DFT results

At the r2SCAN ΔSCF on r2SCAN+rVV10 geometries level, a C atom (in C3H10N, which has no bond to the surface; bonded to 2 H, N and C) of reacted HNEtMe (turned into C3H10N (with H from the slab, with no bond to the surface)) on silanol-terminated α-quartz SiO2(0001) slab (geminal SiOH: 9.7 nm⁻²) (adsorbate coverage of 0.70 per nm²) (remark: its lab check passed, but had no case like this; other products may be lower) shows a binding energy E_b of the carbon 1s level with respect to the vacuum level of the surface without adsorbates (calibrated to one measured line) of 292.51 eV.
At the ωB97M-V//r2SCAN+rVV10 level, NF3 adsorbed on a clean amorphous InGaZnO4 surface (coverage 0.86 per nm², reacted: split into NO (with O from the surface, on O), F (on In and Zn) and 2 × F (on Ga), 3 F-N bonds opened) (remark: not checked against measurements; one small patch, and a learned potential made the glass; other products may be lower) shows an E_ads for reactive adsorption from the gas phase (negative if exothermic) of -6.01 eV.
According to r2SCAN+rVV10, the reaction Hf(NMe2)4 → C8H23HfN4* + H* (by C-H scission; Hf(NMe2)4 = tetrakis(dimethylamido)hafnium) at a full inhibitor layer of acetic acid (bound by AcOH → C2H3O2* + ½ H2; 7.6 per nm²), less one molecule per cell, on clean ruthenium (0001) surface (lateral cell area: 1.57 nm²) (remark: an unconfirmed saddle) has a Bader charge on the reacting Ru atom in the transition state of 0.08 e, a Bader charge on the reacting C atom in the transition state of 0.55 e and a Bader charge on the reacting H atom in the transition state of -0.22 e.
At the r2SCAN+rVV10 level, EtSH adsorbed on Si(100)-(2×1), with one H on each dimer atom (coverage 0.85 per nm², intact) shows a shortest nonbonded distance from S of the adsorbed species to H of the substrate surface of 2.91 Å.
At the one-shot HSE06 on r2SCAN+rVV10 orbitals and geometries level, an m-HfO2 (011) slab in vacuum (P21/c, 8 cation layers) (NH3 coverage of 3 per 37 Å² on each side) (remark: not checked against measurements; sensitive to the arrangement of H) shows an IE shift vs. bare film (from bulk E_v, avg. of both faces) of -2.00 eV.
At the r2SCAN+rVV10 level, the reaction N-H* + Hf(OtBu)4 → N-Hf(OtBu)3* + tBuOH (Hf(OtBu)4 = tetrakis(tert-butoxo)hafnium) at a full inhibitor layer of acetic acid (bound by AcOH + NH2* → C2H3O2* + NH3; 4.3 per nm²), less one molecule per cell, on a-Si3N4 slab terminated by NH2 (4.3 nm⁻²) and NH (4.3 nm⁻²) (lateral cell area: 1.16 nm²) (remark: one patch of a glass that a learned potential made; the slab has a lower form) shows a H–O distance between the reacting atoms in the transition state of 1.01 Å, a Hf–N distance between the reacting atoms in the transition state of 2.87 Å, a N–H distance between the reacting atoms in the transition state of 1.72 Å and a Hf–O distance between the reacting atoms in the transition state of 2.19 Å.